Calculated properties

| Compound | Case | Method | Remark | Result |
|---|---|---|---|---|
| Ge | complex of substitutional phosphorus and oxygen at an interstitial site, at the measured lattice, charge +1, Cs symmetry | r2SCAN | - | bond length O-P (at the defect, 64-site cell, one k-point) 1.570 Å; net spin moment 0 μB |
| amorphous Al2O3 surface at a coverage of 7.2 OH per nm² | O atom (bonded to P, and to Al of the surface) of intact adsorbed BuPO3H2, coverage 0.45 per nm² | r2SCAN+rVV10 | one small patch, and a learned potential made the glass; the surface is metastable, as it has a lower form | bond length O-P 1.51 Å; bond length O-Al (to the surface) 1.85 Å; height above the adsorbate-free surface's top heavy atom 0.0 Å |